Calculated properties

Crystal & Space group & System & Functional & Remark & E_surf [J/m^2] \\
\hline
(100)-oriented CaZn3Ga surface & I4mm, tetragonal & 4.2 Å slab & r2SCAN meta-GGA & - & 1.01 \\
MgNi & P63/mmc & (10-10) surface, 4.3 Å film & r2SCAN meta-GGA & - & 1.53 \\
(11-20)-oriented palladium monosulfide surface & P6_3/mmc, hexagonal & 7.2 Å slab & BLYP & doubtful: it includes the strain energy of another functional's geometry & 0.21 \\
TaSiP & P4/nmm & (100) surface, 6.8 Å film & HISS & doubtful: it includes the strain energy of another functional's geometry & 2.36 \\
Mg2Cd3S5 & I-4m2 & (100) surface, 8.2 Å film & r2SCAN meta-GGA & - & 0.54 \\
CrRh2 & I41/amd & (001) surface, 22.6 Å film & r2SCAN meta-GGA & doubtful: it includes the strain energy of another functional's geometry & 2.41 \\
(110)-oriented chalcopyrite CuBSe2 surface & - & 7.4 Å slab & DFT-LDA & doubtful: it includes the strain energy of another functional's geometry & 0.53 \\
(110)-oriented Ru2NiGeSi2 surface & P4/mmm, tetragonal & 4.2 Å slab & BEEF-vdW & doubtful: it includes the strain energy of another functional's geometry & 1.23 \\
KFeMo2O8 & P-3m1 & (10-10) surface, 9.8 Å film & PBEsol+SOC & doubtful: it includes the strain energy of another functional's geometry & 1.58 \\
(0001)-oriented Hf2CuZn6 surface & P-3m1, trigonal & 11.1 Å slab & PET-OMat-S (machine-learned potential) & - & 0.99 \\
(100)-oriented CaAg2SnS4 surface & I-42m, tetragonal & 6.1 Å slab & optB88-vdW & doubtful: it includes the strain energy of another functional's geometry & 0.78 \\
(010)-oriented TlGeI3 surface & Pnma, orthorhombic & 4.3 Å slab & HSE06 hybrid DFT & - & 0.05 \\
(110)-oriented Ta4Rh surface & I4/m, tetragonal & 15.1 Å slab & HSE12+SOC & doubtful: it includes the strain energy of another functional's geometry & 3.68 \\
(010)-oriented Ta3Pd surface & Cmmm, orthorhombic & 11.0 Å slab & EAM (force field) & - & 1.81 \\
Ta2NbWRu2 & Cmmm & (100) surface, 8.9 Å film & r2SCAN+rVV10 & doubtful: it includes the strain energy of another functional's geometry & 2.99 \\
Co2Sn3 & P63/mmc & (0001) surface, 6.3 Å film & HISS & doubtful: it includes the strain energy of another functional's geometry & 0.96 \\